First-principles data

When a surface Hf atom (bonded to 5 O and F, and to N of the adsorbate; 3.3 Å below the adsorbate-free surface's top heavy atom) beside intact adsorbed HfCp(NMe2)3 on amorphous HfO2 surface at a coverage of 6.7 F atoms per nm² (at a coverage of 0.84/nm²) is calculated with r2SCAN+rVV10 (remark: one small patch, and a learned potential made the glass; the surface is metastable, as it has a lower form), the smallest bonded Hf–O distance is 2.01 Å, the distance from Hf to its farthest bonded O neighbor is 2.47 Å, the Hf–F bond length is 2.08 Å and the r(Hf_surf–N_ads) is 2.51 Å.